Compound	Space group	System	Theory	Result
monoclinic LiCoF4	P21/c, No. 14	double counting: following, kelvin: 600	PBEsol+DMFT at 600 K, paramagnetic	paramagnet's gap by DMFT 4.5 eV; paramagnet's largest lasting local moment along one axis by DMFT 3.8 μB; largest instantaneous local moment along one axis by DMFT 3.83 μB
tetragonal NaLiMn2N2	P4mm, No. 99	-	r2SCAN+rVV10	volume 11.6 Å³/atom
orthorhombic EuAu2	Imma, No. 74	-	PBE	largest atomic moment 6.77 μB; magnetisation 1.13 T; size of the spin polarisation at Fermi level 45 %; lead of parallel spins over the best other order 3 meV per magnetic atom
MgCoB	P4/nmm	-	r2SCAN+rVV10	formation energy -0.15 eV/atom